Calculated properties

According to PBEsol ΔSCF on r²SCAN+rVV10 geometries, a Cl atom (bonded to 3 Mo of the surface; one of 2 alike) of reacted TiCl4 (split into Cl2Ti (on Mo) and 2 × Cl (on Mo)) on bare Mo(110) (coverage 0.89 per nm²) (remark: not checked against measurements; other products may be lower) has a ΔBE(Cl 2p3/2) vs. Cl bonded to Ti in TiCl$_{4}$(g) (adsorbate-free surface work function Φ added) of -1.77 eV.